crystal  symmetry  case  functional  result
ZrWC2  P-6m2  -2% biaxial strain in the (0001) plane  revPBE  volume per atom 11.5 A^3/atom
NaCu3S2  C2/m  -  PET-MAD-S 1.6 (machine-learned potential)  Hill-averaged shear modulus GH 17.04 GPa; E_Hill 45.82 GPa; isotropic Poisson ratio (VRH) 0.344; polycrystalline longitudinal sound velocity 3.915 km/s; polycrystalline shear wave velocity 1.907 km/s; θD^el 251.0 K